First-principles data

## amorphous Al2O3 with 7.2 OH per nm², GaCl3 adsorbed on a full inhibitor layer of aniline (bound by aniline + OH* → C6H6N* + H2O; 4.5 per nm²), 1.11 nm² cell
r2SCAN+rVV10 results
remark: one patch of a glass that a learned potential made; the slab has a lower form
closest Ga···C contact, Ga of the molecule to C of an inhibitor: 2.22 angstrom
precursor Ga height relative to the top of the undisturbed layer (highest heavy atom): 1.5 angstrom
sum of the Bader net atomic charges over the adsorbed molecule: -0.24 e

## chlorinated m-HfO$_{2}$($\bar{1}$11) (2.3 terminal Cl/nm², 6.9 bridging Cl/nm²), reaction Cl* + RuO4 → RuO4Cl* (bound by one of its O in the place of that Cl), 10 Pa gas pressure, 1.31 nm² cell
transition-state theory on HSE06-D3(BJ)//r2SCAN+rVV10 results
remark: r2SCAN+rVV10 missed its lab check on sticking probabilities; includes the strain of a crowded layer; the product can fall back, so it assumes a further step that takes 1 s
log10 of the net rate per site in s⁻¹ at 150 °C, ignoring competing reactions: -20.7
log10 of the net rate per site in s⁻¹ at 250 °C, ignoring competing reactions: -19.1
log10 of the net rate per site in s⁻¹ at 350 °C, ignoring competing reactions: -18.0
log10 of the net rate per site in s⁻¹ at 450 °C, ignoring competing reactions: -17.1

## clean TiN (100) facet, reaction Mn(EtCp)2 → C14H17Mn* + H* (by C-H scission, on the surface's metal atoms; Mn(EtCp)2 = bis(ethylcyclopentadienyl)manganese), in-plane cell area 1.16 nm²
r2SCAN+rVV10 results
remark: not checked against measurements; the gas's spin state is unsure; the product is barely a minimum
ΔE$_{r}$ for forming the adsorbed products from the non-interacting reactants: -1.28 eV

## W(110) (clean surface), reaction Si(OH)(OtBu)3 → Si(OH)(OtBu)2* + OtBu* (Si(OH)(OtBu)3 = tris(tert-butoxy)(hydroxy)silane) at a full inhibitor layer of (dimethylamino)trimethylsilane (bound by SiMe3(NMe2) → SiC5H14N* + ½ H2; 2.0 per nm²), less one molecule per cell,, 10 Pa gas pressure, 1.48 nm² cell
transition-state theory on rev-vdW-DF2//r2SCAN+rVV10 results
remark: not checked against measurements; an unconfirmed saddle; the product can fall back, so it assumes a further step that takes 1 s; with estimated vibrations
log10 of the net rate per site in s⁻¹ at 150 °C, ignoring competing reactions: -16.4
log10 of the net rate per site in s⁻¹ at 250 °C, ignoring competing reactions: -16.4
log10 of the net rate per site in s⁻¹ at 350 °C, ignoring competing reactions: -16.4

## clean Mo(110) vs. amorphous SiO$_{2}$ with 4.1 OH/nm², initial uptake of bis(acetylacetonato)dicarbonylruthenium with no inhibitor, at 10 Pa precursor
transition-state theory on optB88-vdW//r2SCAN+rVV10 (no better than guessing on published processes) results
remark: r2SCAN+rVV10 missed its lab check on sticking probabilities; first steps on ideal surfaces, not a film's selectivity; one patch of a glass that a learned potential made; the slab has a lower form; this approach missed its lab check on selectivity; uptake on Mo(110) may be too high; uptake on SiO2 is rough
log10 of the uptake rate ratio of Mo(110) to SiO$_{2}$ at 250 °C: 9.8
log10 of the uptake rate ratio of Mo(110) to SiO$_{2}$ at 350 °C: 8.8

## amorphous SiO2 with 4.1 OH per nm², MoO2Cl2 adsorbed on a full inhibitor layer of (dimethylamino)dimethyl(octyl)silane (bound by SiMe2(nOct)(NMe2) + H* → SiC10H23* + C2H7N; 2.8 per nm²), less one molecule per cell,, 1.45 nm² cell
transition-state theory on HSE06-D3(BJ)//r2SCAN+rVV10 results
remark: not checked against measurements; one patch of a glass that a learned potential made; the reference layer relaxed to a lower form; the slab has a lower form; with estimated vibrations
log10(k$_{des}$/s⁻¹) for molecular desorption at 250 °C: 10.9
log10(k$_{des}$/s⁻¹) for molecular desorption at 400 °C: 12.6

## Cu(100) (clean surface), MoCl5 adsorbed on a full inhibitor layer of butanethiol (bound by BuSH → C4H9S* + ½ H2; 5.9 per nm²), less one molecule per cell,, 10 Pa gas pressure, 1.01 nm² cell
transition-state theory on rev-vdW-DF2//r2SCAN+rVV10 results
remark: not checked against measurements; it binds more strongly between the inhibitors; the adsorbed precursor is ionized, so this holds only at about one per cell; the reference layer relaxed to a lower form; with estimated vibrations
log10 θ$_{eq}$ of the intact molecule at 400 °C, neglecting reactions: -2.5

## bare Ru(0001), reaction Hf(NMe2)4 → C8H23HfN4* + H* (by C-H scission; Hf(NMe2)4 = tetrakis(dimethylamido)hafnium) at a full inhibitor layer of 1-octanethiol (bound by OctSH → C8H17S* + ½ H2; 5.7 per nm²), 1.57 nm² cell, gas at 10 Pa
transition-state theory on optB88-vdW//r2SCAN+rVV10 results
remark: not checked against measurements; a structure isn't fully relaxed; from a constrained structure, not a true saddle; the inhibitors move aside, over an unknown barrier; with estimated vibrations
Arrhenius activation energy of the surface reaction starting from the adsorbed state at 250 °C: 6.07 eV
log10 of the first-order rate constant for reaction of the adsorbed species, in s⁻¹, at 250 °C: -49.8
log10 of the reactive sticking probability at 250 °C: -63.2

## Mo(110) (clean surface), reaction Si(OH)(OtBu)3 → Si(OtBu)3* + OH* (Si(OH)(OtBu)3 = tris(tert-butoxy)(hydroxy)silane) at a full inhibitor layer of butanethiol (bound by BuSH → C4H9S* + ½ H2; 5.9 per nm²), less one molecule per cell,, in-plane cell area 1.54 nm²
r2SCAN+rVV10 results
remark: not checked against measurements; a structure isn't fully relaxed; a surface atom is drawn up, over an unknown barrier; from a constrained structure, not a true saddle
E$_{TS}$ relative to the separated reactants: 6.91 eV
E$_{TS}$ − E$_{IS}$, with the adsorbed state as initial state (IS): 7.68 eV
inhibitor-induced shift in transition-state energy (inhibited minus uninhibited surface, each at its best site): 8.81 eV

## Co(0001) (clean surface), dicarbonyl(cyclopentadienyl)cobalt adsorbed on a full inhibitor layer of aniline (bound by aniline → C6H6N* + ½ H2; 2.0 per nm²), in-plane cell area 1.47 nm²
r2SCAN+rVV10 results
remark: the inhibitors move aside, over an unknown barrier
closest Co···H contact, Co of the molecule to H of an inhibitor: 2.75 angstrom
precursor Co height relative to the top of the undisturbed layer (highest heavy atom): 2.8 angstrom
sum of the Bader net atomic charges over the adsorbed molecule: 0.00 e

## a-Si$_{3}$N$_{4}$ surface bearing 4.3 NH$_{2}$ groups and 4.3 NH groups per nm², HfCl4 adsorbed on a full inhibitor layer of pinacolborane (bound by HBpin + H* → BC6H12O2* + H2; 1.7 per nm²), less one molecule per cell,, 10 Pa gas pressure, 1.16 nm² cell
transition-state theory on rev-vdW-DF2//r2SCAN+rVV10 results
remark: not checked against measurements; one patch of a glass that a learned potential made; the slab has a lower form; with estimated vibrations
log10 θ$_{eq}$ of the intact molecule at 250 °C, neglecting reactions: 0.0